When a Zn atom (bonded to 5 O; 3.02 Å from the defect) at an O vacancy (charge 0; the missing O was bonded to 3 In and 1 Zn; nearest metals Zn at 1.6 Å, In at 2.0 Å, In at 2.3 Å, In at 2.5 Å and Zn at 3.0 Å) in glassy InGaZnO$_4$ is calculated with LAK on r2SCAN geometries (remark: such values missed their lab check; a learned potential made the glass), the ⁶⁷Zn NMR quadrupolar coupling parameter C_Q is 19.8 MHz.